Simulation summary

HSE06 predicts that Ti15Sr16PoO48 (P-1) has a formation energy of -3.16 eV per atom. r²SCAN predicts that Sn3Ta2Zr3 (P6_3/mcm) has a bulk modulus of 132 GPa. r²SCAN predicts that TbNdCs2Te4 (P2/m) has a ρ of 5.46 g/cm3 and a formation energy with respect to competing phases of 3 meV atom⁻¹. HSE06 gives La2BeO4 (Pnma) a calculated minimum vertical gap between the valence and conduction bands of 5.25 eV, a bandgap calculated with spin–orbit coupling (SOC) of 5.24 eV, a ρ of 5.46 g/cm3 and a formation energy with respect to competing phases of 18 meV atom⁻¹. HSE06 predicts that NaCu2Ta4O12 (Immm) has a formation energy of -2.42 eV per atom. r²SCAN gives a neutral Se vacancy defect in Bi3Ba8AsSe2 (P1) (Se-rich) a defect formation energy of 4.91 eV. r²SCAN predicts that V3AuC2 (P2/m) has a bulk modulus of 214 GPa. HSE06 predicts that K2TaNbO6 (P-1) has a calculated E_gap of 5.44 eV. Measurements on KTa0.5Nb0.5O3 (alloy) find a band gap of 3.6 eV. r²SCAN predicts that a neutral Y vacancy defect in Al7Co8Y9 (Pm) (Y-rich) has a defect formation energy of 1.19 eV. HSE06 gives Hf2SnO5 (P21/c) a volume per atom of 13.9 Å³ per atom. a fit to the RPA's screening (on r2SCAN's bands) predicts that SrY2Te4 (I-42d) has a screening parameter of 1.23 Å⁻¹. HSE06 predicts that Ag6Re2O8TeSe (P21) has a calculated E_gap of 1.94 eV. PBEsol predicts that Mo2TaC3 (P6_3/mmc) has a magnetic moment per atom of 0.00 Bohr magnetons per atom. r2SCAN+rVV10 predicts that RbAlTiO4 (P-1) has a formation energy of -3.08 eV per atom. HSE06 predicts that GaNaO2 (Pnma) has a calculated minimum vertical gap between the valence and conduction bands of 4.27 eV. r²SCAN predicts that GaHf3C2 (P6_3/mmc) has a bulk modulus of 170 GPa. HSE06 gives Mg2Ga3S6 (P1) a volume per atom of 23.5 Å³ per atom. r²SCAN predicts that RuLa2N3 (Immm) has a magnetic moment per atom of 0.00 Bohr magnetons per atom. HSE06 gives Na2W2O7 (Cmce) a calculated minimum vertical gap between the valence and conduction bands of 5.47 eV and a bandgap calculated with spin–orbit coupling (SOC) of 5.28 eV. r²SCAN predicts that SnSrAs2 (R-3m) has a formation energy of -0.57 eV per atom. r²SCAN predicts that Pt3W(0001) surface (R-3m) has an E_surf of 1.27 J/m². r²SCAN gives Zn2AgBSe4(103) surface (I-42m) an E_surf of 0.44 J/m². r²SCAN gives AlPrO3 (R-3c) (remark: 4f moments left out) a magnetic moment per atom of 0.00 Bohr magnetons per atom. DD-RSH-CAM gives AlBe2NaO4 (R-3m) a calculated smallest vertical gap relative to the band gap Eg, both from DD-RSH-CAM of 0.00 eV.